{"compound": "Rb4GaTaF12", "space_group": "#164", "method": "PET-MAD-S 1.6 (machine-learned potential)", "remark": "without LO-TO splitting", "top zone-centre optical mode [cm^-1]": 676}
{"compound": "Sr2TiBiO6", "space_group": "P4/mmm", "method": "DFT-LDA", "remark": "without LO-TO splitting", "top zone-centre optical mode [cm^-1]": 777}
{"compound": "TlGaF4", "space_group": "#119", "method": "PET-MAD-S 1.6 (machine-learned potential)", "remark": "without LO-TO splitting", "top zone-centre optical mode [cm^-1]": 609}
{"compound": "ordered Sc0.25Ga0.75N", "space_group": "#221", "system": "+1.5% biaxial strain in the (110) plane", "method": "GFN1-xTB (tight binding)", "remark": "without LO-TO splitting", "top zone-centre optical mode [cm^-1]": 398}
{"compound": "half-Heusler HfPtGe", "space_group": "F-43m", "method": "DFT-LDA", "remark": "without LO-TO splitting", "top zone-centre optical mode [cm^-1]": 186}
{"compound": "PtTi", "space_group": "Pm-3m", "system": "on the lattice of NiTi", "method": "DFT (PBEsol)", "remark": "without LO-TO splitting", "top zone-centre optical mode [cm^-1]": 245}
{"compound": "CoNi3Si8", "space_group": "Pmmm", "system": "-2% biaxial strain in the (001) plane", "method": "PET-MAD-S 1.6 (machine-learned potential)", "remark": "without LO-TO splitting", "top zone-centre optical mode [cm^-1]": 461}
{"compound": "PdNi", "space_group": "#12", "method": "MEAM (force field)", "remark": "without LO-TO splitting", "top zone-centre optical mode [cm^-1]": 245}
{"compound": "CeFeIrP2", "space_group": "#119", "method": "PET-OMat-S (machine-learned potential)", "remark": "without LO-TO splitting", "top zone-centre optical mode [cm^-1]": 358}
{"compound": "ordered GaP0.5As0.5", "space_group": "#160", "system": "on the lattice of In2PAs", "method": "GFN1-xTB (tight binding)", "remark": "without LO-TO splitting", "top zone-centre optical mode [cm^-1]": 235}
{"compound": "PbMg2N2", "space_group": "#164", "system": "on the lattice of CaMg2N2", "method": "PET-OMat-S (machine-learned potential)", "remark": "without LO-TO splitting", "top zone-centre optical mode [cm^-1]": 505}
{"compound": "Au3AgIn", "space_group": "#156", "method": "PET-OMat-S (machine-learned potential)", "remark": "without LO-TO splitting", "top zone-centre optical mode [cm^-1]": 141}